[HSE06//r2SCAN+rVV10] HF/a-HfO2 (coverage 2.5 nm⁻², clean starting surface), A = 1.20 nm² per surface cell (remark: a rebuilt layer, which a real surface needn't reach; one patch of a glass that a learned potential made): shift of the vacuum level from the unmodified surface (against the potential deep in the slab) = -0.69 eV
[r2SCAN+rVV10] Si(100)-(2×1), with one H on each dimer atom, after adsorbing 3.4 HCl per nm², 1.18 nm² cell (remark: a rebuilt layer, which a real surface needn't reach; this method missed its lab check on level shifts): shift of the vacuum level from the unmodified surface (against the potential deep in the slab) = 0.50 eV